We ran LDA on As substituting for Al (site 2 of 2) in Al4Zr2C5 (R-3m, #166) (1-in-12 replacement) and found that its D(E) averaged from about 0.4 eV below to about 0.4 eV above E_F is 0.113 states/eV per atom.
We ran HSE06 on Y2AuZn7 (C222, #21) and found that its D(E) averaged from about 0.4 eV below to about 0.4 eV above E_F is 0.456 states/eV per atom.